We ran BLYP on full-Heusler SnTiPd2 and found that its net magnetic moment is 0.00 μB per atom.

When Al2Os (I4/mmm) is calculated with HSEsol, the volume is 13.5 Å³ per atom.